- Bi2ZnMnO6 (R3): r2SCAN+U me* 0.86 mₑ
- Ca2MgGa2 (C2/m): r2SCAN plasma energy ħω_p 3.64 eV, root-mean-square Fermi velocity 4.41 ×10⁵ m/s, ρ0λ product 17.7 ×10⁻¹⁶ Ω m², lowest plasma frequency ωp 3.06 eV, largest principal plasma frequency 4.14 eV, ρλ along the most favorable axis 13.5 ×10⁻¹⁶ Ω m²
- Mg2Ge (Pnma): r2SCAN orbital-resolved DOS at EF for Ge 4s (eV⁻¹ per Ge atom) 0.002, orbital-resolved DOS at EF for Ge 4p (eV⁻¹ per Ge atom) 0.24
- TaFe4Pd (F-43m): r2SCAN elastic modulus c11 295 GPa, elastic modulus c12 149 GPa, elastic modulus c44 120 GPa